At the r2SCAN meta-GGA level, Hg3PdCs (space group Pm-3m, no. 221) shows a wavelength of the dip in reflectivity of 530 nm and a reflectivity at the dip wavelength of 34 %.
At the r2SCAN meta-GGA level, CuPt2YSi2 (space group P-3m1, no. 164) shows a wavelength of the dip in reflectivity of 430 nm and a reflectivity at the dip wavelength of 32 %.